DFT results

* Sr2Ir3Ge (R-3m): SevenNet-l3i5 (machine-learned potential) (remark: without LO-TO splitting) top optical phonon 169 cm⁻¹
* Ba2TiSnO6 (Fm-3m): r2SCAN (remark: without LO-TO splitting) top optical phonon 755 cm⁻¹
* In2AlP2As (P3m1): r2SCAN (remark: without LO-TO splitting) top optical phonon 428 cm⁻¹
* MgMo2O4 (Fd-3m): PBEsol (remark: without LO-TO splitting) top optical phonon 749 cm⁻¹
* CdHg2ZnS4 (Cm), -1.5% uniaxial strain parallel to [100]: HISS+SOC (remark: without LO-TO splitting) top optical phonon 329 cm⁻¹
* SrZn2P (I-4m2): PBEsol (remark: without LO-TO splitting) top optical phonon 284 cm⁻¹
* V2Rh3 (Immm): PBEsol (remark: without LO-TO splitting) top optical phonon 263 cm⁻¹
* MgIn2Se4 (I-42m): GAM (remark: without LO-TO splitting) top optical phonon 250 cm⁻¹
* AgZn2InSe4 (I-42m), under biaxial strain of -3% in the (001) plane: PBEsol (remark: without LO-TO splitting) top optical phonon 225 cm⁻¹
* Au2InSnSb2 (R3m): PET-OMat-S (machine-learned potential) (remark: without LO-TO splitting) top optical phonon 117 cm⁻¹
* Li2GeSe2Te (Imm2), under biaxial strain of +1.5% in the (001) plane: PBEsol (remark: without LO-TO splitting) top optical phonon 367 cm⁻¹
* TiTa2W (P4/mmm), in the TiTa2Cr lattice: PBEsol (remark: without LO-TO splitting) top optical phonon 270 cm⁻¹
* CoFe7 (Fm-3m): HSE06 (remark: doubtful; without LO-TO splitting) top optical phonon 313 cm⁻¹
* AuF2 (Cmce), +1% uniaxial strain parallel to [001]: HSE06+D3(BJ) (remark: without LO-TO splitting) top optical phonon 512 cm⁻¹
* ScAg2Si2 (I4/mmm): r2SCAN (remark: without LO-TO splitting) top optical phonon 534 cm⁻¹
* CaWS4 (I41/a): r2SCAN (remark: without LO-TO splitting) top optical phonon 478 cm⁻¹
* KBiNb2O6 (P4mm): HSE06 (remark: without LO-TO splitting) top optical phonon 612 cm⁻¹
* Ca2SiSe5 (Cm): r2SCAN (remark: without LO-TO splitting) top optical phonon 478 cm⁻¹
* PbCdSSe (P63mc), on the lattice of HgCdSSe: PET-OMat-S (machine-learned potential) (remark: without LO-TO splitting) top optical phonon 306 cm⁻¹
* B33 HfPt: PET-OMAD-S (machine-learned potential) (remark: without LO-TO splitting) top optical phonon 155 cm⁻¹
* HgZn5S6 (P3m1): PBEsol (remark: without LO-TO splitting) top optical phonon 339 cm⁻¹
* CoAg7 (I4/mmm): MACE-MPA-0 (machine-learned potential) (remark: not the ground state; without LO-TO splitting) top optical phonon 159 cm⁻¹
* LiIrO2 (R-3m): HSE06 (remark: without LO-TO splitting) top optical phonon 540 cm⁻¹
* Ga4AlAs3Sb2 (R3m), under biaxial strain of +2.4% in the (10-10) plane: GAM (remark: doubtful: differences from other cells or methods may come from unequal k-meshes, smearings or other settings; without LO-TO splitting) top optical phonon 312 cm⁻¹